With DFT-HSE06, we obtain for the (001) surface of TiTe (Pnma) (10.0 Å film) a work function of 4.03 eV.